Calculated properties

G0W0 from HSE06 predicts that Na6Cd2O2(O2)3 (P3m1, trigonal) has a minimum direct energy gap Eg from HSE06-based G₀W₀ of 2.89 eV and a difference between the lowest direct and fundamental band gaps (E_dir − Eg) from G₀W₀ on top of HSE06 of 0.00 eV.
G0W0 from HSE06 predicts that Na4CdO3 (P-1, triclinic) has a minimum direct energy gap Eg from HSE06-based G₀W₀ of 3.91 eV and a difference between the lowest direct and fundamental band gaps (E_dir − Eg) from G₀W₀ on top of HSE06 of 0.00 eV.